[PBE+D3(BJ)] Sn2GePb [Pmm2], +3.6% shear, axes [010] and [001]: computed electronic band gap = 0.00 eV